{"formula": "Tl3Ga3SiSe8", "sg": "P-42c", "xc": "r²SCAN+rVV10", "area-weighted mean surface energy from the Wulff construction [J m⁻²]": 0.36, "percentage of total facet area from the dominant form in the equilibrium morphology [%]": 34, "flatness of the equilibrium crystal habit": 1, "Wulff shape elongation": 2.34, "equilibrium crystal shape (ECS) sphericity Ψ": 0.87, "formation energy of a 5-nanometer particle [eV atom⁻¹]": -0.566}
{"formula": "Ta3Au2C2", "sg": "R-3m", "xc": "DFT-r2SCAN", "area-weighted mean surface energy from the Wulff construction [J m⁻²]": 1.55, "percentage of total facet area from the dominant form in the equilibrium morphology [%]": 40, "flatness of the equilibrium crystal habit": 1.35, "Wulff shape elongation": 1, "equilibrium crystal shape (ECS) sphericity Ψ": 0.86, "formation energy of a 5-nanometer particle [eV atom⁻¹]": -0.296}
{"formula": "Zr2Sc2C3Cl2", "sg": "P-3m1, trigonal", "xc": "r²SCAN+rVV10", "area-weighted mean surface energy from the Wulff construction [J m⁻²]": 0.36, "percentage of total facet area from the dominant form in the equilibrium morphology [%]": 82, "flatness of the equilibrium crystal habit": 8.8, "Wulff shape elongation": 1, "equilibrium crystal shape (ECS) sphericity Ψ": 0.46}
{"formula": "SbB7O12", "sg": "P-1, triclinic", "xc": "DFT-r2SCAN", "remark": "with most of the surface rearranged", "area-weighted mean surface energy from the Wulff construction [J m⁻²]": 0.29, "percentage of total facet area from the dominant form in the equilibrium morphology [%]": 39, "flatness of the equilibrium crystal habit": 1.47, "Wulff shape elongation": 1.5, "equilibrium crystal shape (ECS) sphericity Ψ": 0.77, "formation energy of a 5-nanometer particle [eV atom⁻¹]": -2.342}
{"formula": "hexagonal elpasolite CrNaCs2F6", "xc": "r²SCAN+U", "area-weighted mean surface energy from the Wulff construction [J m⁻²]": 0.33, "percentage of total facet area from the dominant form in the equilibrium morphology [%]": 84, "flatness of the equilibrium crystal habit": 1, "Wulff shape elongation": 1.47, "formation energy of a 5-nanometer particle [eV atom⁻¹]": -3.087}
{"formula": "Co24CsGe26", "sg": "P6/mmm, hexagonal", "xc": "DFT-r2SCAN", "area-weighted mean surface energy from the Wulff construction [J m⁻²]": 0.64, "percentage of total facet area from the dominant form in the equilibrium morphology [%]": 71, "flatness of the equilibrium crystal habit": 4.54, "Wulff shape elongation": 1, "equilibrium crystal shape (ECS) sphericity Ψ": 0.63, "formation energy of a 5-nanometer particle [eV atom⁻¹]": 0.057}
{"formula": "Zr2Rb3I7", "sg": "P-1, triclinic", "xc": "r²SCAN+rVV10", "area-weighted mean surface energy from the Wulff construction [J m⁻²]": 0.18, "percentage of total facet area from the dominant form in the equilibrium morphology [%]": 52, "flatness of the equilibrium crystal habit": 2.17, "Wulff shape elongation": 1.4, "equilibrium crystal shape (ECS) sphericity Ψ": 0.76, "formation energy of a 5-nanometer particle [eV atom⁻¹]": -1.283}
{"formula": "In2Hf3B4", "sg": "P-6m2, hexagonal", "xc": "DFT-r2SCAN", "area-weighted mean surface energy from the Wulff construction [J m⁻²]": 0.96, "percentage of total facet area from the dominant form in the equilibrium morphology [%]": 69, "flatness of the equilibrium crystal habit": 4.13, "Wulff shape elongation": 1, "equilibrium crystal shape (ECS) sphericity Ψ": 0.66, "formation energy of a 5-nanometer particle [eV atom⁻¹]": -0.598}
{"formula": "Ta2HS", "sg": "P4/nmm, tetragonal", "case": "face: (0 0 1)", "xc": "r²SCAN+rVV10", "area-weighted mean surface energy from the Wulff construction [J m⁻²]": 0.82, "percentage of total facet area from the dominant form in the equilibrium morphology [%]": 61, "flatness of the equilibrium crystal habit": 3.03, "Wulff shape elongation": 1, "equilibrium crystal shape (ECS) sphericity Ψ": 0.71, "formation energy of a 5-nanometer particle [eV atom⁻¹]": -0.376}
{"formula": "Bi3InCs2", "sg": "R3m, rhombohedral", "xc": "r²SCAN+rVV10", "area-weighted mean surface energy from the Wulff construction [J m⁻²]": 0.31, "percentage of total facet area from the dominant form in the equilibrium morphology [%]": 38, "flatness of the equilibrium crystal habit": 1, "Wulff shape elongation": 1.1, "equilibrium crystal shape (ECS) sphericity Ψ": 0.96, "formation energy of a 5-nanometer particle [eV atom⁻¹]": -0.286}
{"formula": "TaCuO3", "sg": "C2/m, monoclinic", "xc": "DFT-r2SCAN", "area-weighted mean surface energy from the Wulff construction [J m⁻²]": 0.77, "percentage of total facet area from the dominant form in the equilibrium morphology [%]": 35, "flatness of the equilibrium crystal habit": 1.01, "Wulff shape elongation": 1.12, "equilibrium crystal shape (ECS) sphericity Ψ": 0.91, "formation energy of a 5-nanometer particle [eV atom⁻¹]": -2.188}
{"formula": "low-barium disilicate", "xc": "DFT-r2SCAN", "area-weighted mean surface energy from the Wulff construction [J m⁻²]": 0.87, "percentage of total facet area from the dominant form in the equilibrium morphology [%]": 51, "flatness of the equilibrium crystal habit": 1.82, "Wulff shape elongation": 1.25, "equilibrium crystal shape (ECS) sphericity Ψ": 0.81, "formation energy of a 5-nanometer particle [eV atom⁻¹]": -3.054}
{"formula": "molybdenum tetraboride", "sg": "R-3m, rhombohedral", "xc": "r²SCAN+rVV10", "area-weighted mean surface energy from the Wulff construction [J m⁻²]": 2.87, "percentage of total facet area from the dominant form in the equilibrium morphology [%]": 45, "flatness of the equilibrium crystal habit": 1, "Wulff shape elongation": 1.14, "equilibrium crystal shape (ECS) sphericity Ψ": 0.92, "formation energy of a 5-nanometer particle [eV atom⁻¹]": -0.035}
{"formula": "HgZr2ScB5", "sg": "P-3m1, trigonal", "xc": "DFT-r2SCAN", "area-weighted mean surface energy from the Wulff construction [J m⁻²]": 1.40, "percentage of total facet area from the dominant form in the equilibrium morphology [%]": 61, "flatness of the equilibrium crystal habit": 3.56, "Wulff shape elongation": 1, "formation energy of a 5-nanometer particle [eV atom⁻¹]": -0.722}
{"formula": "Zr4Si5Se3", "sg": "P4mm, tetragonal", "xc": "DFT-r2SCAN", "area-weighted mean surface energy from the Wulff construction [J m⁻²]": 0.67, "percentage of total facet area from the dominant form in the equilibrium morphology [%]": 62, "flatness of the equilibrium crystal habit": 3.45, "Wulff shape elongation": 1, "equilibrium crystal shape (ECS) sphericity Ψ": 0.72, "formation energy of a 5-nanometer particle [eV atom⁻¹]": -0.832}
{"formula": "YLu2C", "sg": "P3m1, trigonal", "xc": "r²SCAN+D4", "area-weighted mean surface energy from the Wulff construction [J m⁻²]": 1.28, "percentage of total facet area from the dominant form in the equilibrium morphology [%]": 32, "flatness of the equilibrium crystal habit": 1.15, "Wulff shape elongation": 1, "equilibrium crystal shape (ECS) sphericity Ψ": 0.93, "formation energy of a 5-nanometer particle [eV atom⁻¹]": -0.106}
{"formula": "Be2B2O5", "sg": "Ima2, orthorhombic", "xc": "DFT-r2SCAN", "area-weighted mean surface energy from the Wulff construction [J m⁻²]": 1.21, "flatness of the equilibrium crystal habit": 1.02, "formation energy of a 5-nanometer particle [eV atom⁻¹]": -2.673}
{"formula": "magnesium aluminate", "sg": "Pnma, orthorhombic", "xc": "DFT-r2SCAN", "area-weighted mean surface energy from the Wulff construction [J m⁻²]": 1.57, "percentage of total facet area from the dominant form in the equilibrium morphology [%]": 25, "flatness of the equilibrium crystal habit": 1.26, "Wulff shape elongation": 1, "equilibrium crystal shape (ECS) sphericity Ψ": 0.93, "formation energy of a 5-nanometer particle [eV atom⁻¹]": -3.041, "experimental value": "MgAl2O4 (spinel, Fd-3m): mean surface energy 1.8 J/m² (surface enthalpy, average over faces, derived indirectly, oxide melt solution calorimetry)"}
{"formula": "GaZnRbSb2O8", "sg": "P4_2/m, tetragonal", "case": "face: (1 2 2)", "xc": "DFT-r2SCAN", "area-weighted mean surface energy from the Wulff construction [J m⁻²]": 0.64, "percentage of total facet area from the dominant form in the equilibrium morphology [%]": 75, "flatness of the equilibrium crystal habit": 1, "Wulff shape elongation": 2.24, "equilibrium crystal shape (ECS) sphericity Ψ": 0.81, "formation energy of a 5-nanometer particle [eV atom⁻¹]": -1.681}
{"formula": "Al4Ga6Zn3Ge3P16", "sg": "P-43n, cubic", "xc": "r²SCAN+rVV10", "area-weighted mean surface energy from the Wulff construction [J m⁻²]": 1.10, "percentage of total facet area from the dominant form in the equilibrium morphology [%]": 93, "flatness of the equilibrium crystal habit": 1, "Wulff shape elongation": 1, "equilibrium crystal shape (ECS) sphericity Ψ": 0.92, "formation energy of a 5-nanometer particle [eV atom⁻¹]": -0.296}
{"formula": "WBa2O5", "sg": "Pnma, orthorhombic", "xc": "DFT-r2SCAN", "area-weighted mean surface energy from the Wulff construction [J m⁻²]": 0.58, "percentage of total facet area from the dominant form in the equilibrium morphology [%]": 42, "flatness of the equilibrium crystal habit": 1.06, "Wulff shape elongation": 1.55, "equilibrium crystal shape (ECS) sphericity Ψ": 0.87, "formation energy of a 5-nanometer particle [eV atom⁻¹]": -2.874}
{"formula": "NaZr4Cu2Si4P2Se2Cl", "sg": "I4/mmm", "xc": "r²SCAN+rVV10", "area-weighted mean surface energy from the Wulff construction [J m⁻²]": 0.50, "percentage of total facet area from the dominant form in the equilibrium morphology [%]": 76, "flatness of the equilibrium crystal habit": 6.8, "Wulff shape elongation": 1, "equilibrium crystal shape (ECS) sphericity Ψ": 0.54, "formation energy of a 5-nanometer particle [eV atom⁻¹]": -0.977}
{"formula": "Ti8O15", "sg": "C2/m, monoclinic", "xc": "DFT-r2SCAN", "area-weighted mean surface energy from the Wulff construction [J m⁻²]": 0.78, "percentage of total facet area from the dominant form in the equilibrium morphology [%]": 44, "flatness of the equilibrium crystal habit": 1.11, "Wulff shape elongation": 1.39, "equilibrium crystal shape (ECS) sphericity Ψ": 0.85, "formation energy of a 5-nanometer particle [eV atom⁻¹]": -3.208}
{"formula": "W2TaAs", "sg": "P4/nmm, tetragonal", "xc": "DFT-r2SCAN", "area-weighted mean surface energy from the Wulff construction [J m⁻²]": 0.70, "percentage of total facet area from the dominant form in the equilibrium morphology [%]": 76, "flatness of the equilibrium crystal habit": 6.73, "Wulff shape elongation": 1, "equilibrium crystal shape (ECS) sphericity Ψ": 0.53, "formation energy of a 5-nanometer particle [eV atom⁻¹]": -0.034}
{"formula": "Sn5Ru8Nb3Sr2", "sg": "I4/mmm, tetragonal", "xc": "r²SCAN+rVV10", "area-weighted mean surface energy from the Wulff construction [J m⁻²]": 0.96, "percentage of total facet area from the dominant form in the equilibrium morphology [%]": 66, "flatness of the equilibrium crystal habit": 3.81, "Wulff shape elongation": 1, "equilibrium crystal shape (ECS) sphericity Ψ": 0.68, "formation energy of a 5-nanometer particle [eV atom⁻¹]": -0.223}
{"formula": "Ce6CsO12", "sg": "P-3m1, trigonal", "xc": "DFT-r2SCAN", "area-weighted mean surface energy from the Wulff construction [J m⁻²]": 0.54, "percentage of total facet area from the dominant form in the equilibrium morphology [%]": 50, "flatness of the equilibrium crystal habit": 1.97, "Wulff shape elongation": 1, "equilibrium crystal shape (ECS) sphericity Ψ": 0.80, "formation energy of a 5-nanometer particle [eV atom⁻¹]": -3.460}
{"formula": "Fe4BAs2", "sg": "I4/mcm, tetragonal", "xc": "DFT-r2SCAN", "area-weighted mean surface energy from the Wulff construction [J m⁻²]": 0.65, "percentage of total facet area from the dominant form in the equilibrium morphology [%]": 80, "flatness of the equilibrium crystal habit": 1, "Wulff shape elongation": 2.31, "equilibrium crystal shape (ECS) sphericity Ψ": 0.77, "formation energy of a 5-nanometer particle [eV atom⁻¹]": -0.016}
{"formula": "Ti4Sr3O11", "sg": "Cccm, orthorhombic", "xc": "r²SCAN+U", "area-weighted mean surface energy from the Wulff construction [J m⁻²]": 1.05, "percentage of total facet area from the dominant form in the equilibrium morphology [%]": 41, "flatness of the equilibrium crystal habit": 1.31, "Wulff shape elongation": 1.01, "formation energy of a 5-nanometer particle [eV atom⁻¹]": -3.308}
{"formula": "strontium tellurate", "sg": "Pbcn, orthorhombic", "xc": "DFT-r2SCAN", "area-weighted mean surface energy from the Wulff construction [J m⁻²]": 0.70, "percentage of total facet area from the dominant form in the equilibrium morphology [%]": 38, "flatness of the equilibrium crystal habit": 1.15, "Wulff shape elongation": 1.01, "equilibrium crystal shape (ECS) sphericity Ψ": 0.92, "formation energy of a 5-nanometer particle [eV atom⁻¹]": -1.875}
{"formula": "BiTa5Hf2Cs", "sg": "P4/nmm, tetragonal", "xc": "r²SCAN+rVV10", "area-weighted mean surface energy from the Wulff construction [J m⁻²]": 0.34, "percentage of total facet area from the dominant form in the equilibrium morphology [%]": 86, "flatness of the equilibrium crystal habit": 11.14, "Wulff shape elongation": 1, "equilibrium crystal shape (ECS) sphericity Ψ": 0.42}
{"formula": "NbAcO4", "sg": "I4_1/a, tetragonal", "xc": "DFT-r2SCAN", "area-weighted mean surface energy from the Wulff construction [J m⁻²]": 0.93, "percentage of total facet area from the dominant form in the equilibrium morphology [%]": 34, "flatness of the equilibrium crystal habit": 1.3, "Wulff shape elongation": 1, "equilibrium crystal shape (ECS) sphericity Ψ": 0.93, "formation energy of a 5-nanometer particle [eV atom⁻¹]": -3.319}
{"formula": "Na2Si3O7", "sg": "Cmc21", "xc": "DFT-r2SCAN", "area-weighted mean surface energy from the Wulff construction [J m⁻²]": 0.79, "percentage of total facet area from the dominant form in the equilibrium morphology [%]": 58, "flatness of the equilibrium crystal habit": 3.43}